First-principles data

[DD-RSH-CAM] 4H-SiC (No. 186), molybdenum replacing carbon (Mo_C), on the 2b site with 4 Si neighbours at a mean 1.88 Å: Mo–C nearest-neighbour bond length for charge +3 = 2.16 angstrom, displacement of Mo from the lattice site in charge state +3 = 1.64 angstrom, Mo–Si nearest-neighbour bond length for charge +2 = 2.19 angstrom, displacement of Mo from the lattice site in charge state +2 = 1.57 angstrom, Mo–Si nearest-neighbour bond length for charge +1 = 2.20 angstrom, displacement of Mo from the lattice site in charge state +1 = 1.25 angstrom